| compound | symmetry | case | functional | remark | ω_max(Γ) [cm⁻¹] |
|---|---|---|---|---|---|
| LaYO3 | P3m1 | - | PET-OMat-S (machine-learned potential) | without LO-TO splitting | 480 |
| Na2NiF6 | Fm-3m, No. 225 | - | PET-OMat-S (machine-learned potential) | without LO-TO splitting | 635 |
| PbSrHf2O6 | Pmm2, No. 25 | - | MACE-MPA-0 (machine-learned potential) | without LO-TO splitting | 752 |
| GaI3 | - | isolated sheet | PBEsol | without LO-TO splitting | 216 |